Calculated properties

Formula; Space group; Method; Result; expt.
tetragonal SrCa(O2)2; I41/amd, tetragonal; HSE06; ΔH_f -1.87 eV atom⁻¹; -
cementite-type Pd3P; -; r2SCAN; "ρ 9.92 g/cm³; signed distance to the hull of all other phases (positive above) -52 meV/atom; E_coh per atom 4.43 eV atom⁻¹; D(E_F) 0.32 per eV per atom"; density = 10.275 g/cm³ (x-ray)
trigonal Ga4Al2O9; P-3c1, trigonal; r2SCAN; conduction-band effective mass 0.32 m0; -
tetragonal Be2SbI; I-42d, tetragonal; r2SCAN+rVV10; net magnetization 0.00 Bohr magnetons per atom; -